Relaxed structures from a DFT study of Lu on Hf's site next to Ta on Hf's site in HfO2 (P21/c)

They can include metastable forms, forms that only their symmetry keeps from distorting, and reference structures, such as a clean host or a free molecule. Many lattices were held, and may come from another functional. Learned potentials proposed many of the starting structures, and made any amorphous part.

A supercell with the defect (46 Hf, 1 Lu, 96 O and 1 Ta atoms, charge +1, net moment 1 μB), relaxed in HSE06:
144
Lattice="-4.2489 10.3633 -5.2169 4.2489 10.3633 5.2169 11.0918 -5.1816 -5.2374" pbc="T T T"
Lu 7.735 5.331 -8.971
O 6.165 6.569 -7.868
O 6.604 3.812 -7.701
O 6.648 9.07 -7.728
O 8.49 0.9 -7.053
O 8.479 11.202 -7.054
O 3.354 6.053 -7.037
O 8.578 6.106 -6.94
Hf 5.074 4.971 -6.755
Hf 5.057 10.164 -6.765
Hf 7.286 2.375 -6.319
Hf 2.19 7.559 -6.32
Hf 7.202 7.637 -6.272
O 9.021 8.584 -6.099
O 9.021 -1.706 -6.026
O 3.897 3.467 -6.021
O 8.989 3.552 -6.023
O -1.215 8.646 -6.02
O 3.912 8.642 -6.028
O 10.859 -3.886 -5.391
O 5.738 1.258 -5.351
O 0.637 6.432 -5.35
O 10.884 6.413 -5.359
O 10.843 11.586 -5.354
O 10.85 1.258 -5.348
O 5.711 6.437 -5.308
O 5.727 11.616 -5.347
O 0.587 11.666 -5.322
O 6.207 3.93 -5.1
O 1.102 9.131 -5.125
O 6.209 9.107 -5.118
O 8.053 1.724 -4.443
O 2.917 6.911 -4.409
O 8.027 6.901 -4.441
O 2.931 12.08 -4.438
O 8.037 12.075 -4.444
O -2.073 12.184 -4.369
Hf 9.76 7.967 -4.163
Hf 9.745 13.163 -4.161
Hf 9.77 -2.383 -4.143
Hf 4.642 2.807 -4.145
Hf 9.753 2.821 -4.145
Hf -0.452 7.974 -4.15
Hf 4.625 7.986 -4.128
Ta -0.474 13.199 -4.137
Hf 4.651 13.173 -4.149
Hf 6.868 0.217 -3.717
Hf 11.964 0.227 -3.722
Hf 1.757 5.388 -3.702
Hf 6.86 5.398 -3.691
Hf 11.995 5.398 -3.704
Hf 1.763 10.586 -3.716
Hf 6.867 10.586 -3.698
Hf 11.985 10.579 -3.714
Hf 6.871 15.763 -3.71
O 8.589 9.481 -3.453
O 8.587 -0.867 -3.426
O 3.47 4.299 -3.399
O 8.575 4.309 -3.412
O -1.522 9.456 -3.352
O 3.479 9.515 -3.43
O 3.468 14.666 -3.417
O 8.589 14.682 -3.431
O 10.415 6.515 -2.752
O 0.154 11.746 -2.772
O 5.302 1.337 -2.73
O 10.42 1.347 -2.747
O 0.204 6.512 -2.725
O 5.292 6.518 -2.713
O 5.3 11.7 -2.732
O 10.419 11.683 -2.747
O 5.301 16.882 -2.74
O 5.786 -1.331 -2.513
O 0.676 3.841 -2.488
O 5.781 3.855 -2.481
O 10.887 3.85 -2.521
O 0.767 9.017 -2.485
O 5.775 9.03 -2.509
O 10.899 9.023 -2.524
O 0.637 14.179 -2.532
O 5.782 14.211 -2.509
O 2.487 0.872 -1.787
O 7.605 0.883 -1.83
O 2.502 6.019 -1.803
O 7.613 6.063 -1.818
O 12.728 6.056 -1.834
O 2.466 11.224 -1.816
O 7.618 11.236 -1.834
O 2.494 16.399 -1.815
Hf 9.336 10.144 -1.555
Hf 4.208 -0.212 -1.534
Hf -0.903 4.969 -1.526
Hf 4.228 4.977 -1.532
Hf 9.328 4.971 -1.539
Hf -0.765 10.07 -1.516
Hf 4.213 10.152 -1.535
Hf -0.89 15.33 -1.522
Hf 4.224 15.328 -1.537
Hf 1.316 2.385 -1.09
Hf 6.437 2.376 -1.096
Hf 11.547 2.372 -1.106
Hf 1.358 7.528 -1.081
Hf 6.442 7.567 -1.089
Hf 11.56 7.561 -1.101
Hf 1.337 12.744 -1.075
Hf 6.439 12.737 -1.093
Hf 1.315 17.918 -1.086
O 3.086 3.439 -0.762
O 8.138 3.477 -0.806
O 13.231 3.466 -0.832
O 3.066 8.624 -0.809
O 8.156 8.651 -0.817
O 3.039 13.827 -0.806
O 4.89 6.426 -0.111
O 9.995 6.443 -0.133
O 4.867 11.619 -0.128
O 0.182 19.394 0.037
O 0.255 3.929 0.123
O 10.457 3.922 0.093
O 0.259 9.076 0.111
O 5.357 9.111 0.102
O 10.467 9.112 0.09
O 0.224 14.276 0.097
O 5.348 14.284 0.108
O 5.306 3.899 0.152
O 2.086 6.879 0.801
O 7.186 6.909 0.797
O 12.306 6.899 0.783
O 2.073 12.086 0.801
O 7.179 12.078 0.79
O 2.066 17.262 0.79
Hf 3.798 7.987 1.079
Hf 8.904 7.997 1.069
Hf 3.788 13.167 1.081
Hf 6.023 5.412 1.528
Hf 6.004 10.576 1.518
O 2.658 4.285 1.752
O 2.614 9.485 1.801
O 7.725 9.498 1.807
O 2.613 14.673 1.81
O 4.434 6.5 2.497
O 4.448 11.696 2.481
O 4.925 9.022 2.697
Hf 3.353 10.139 3.682
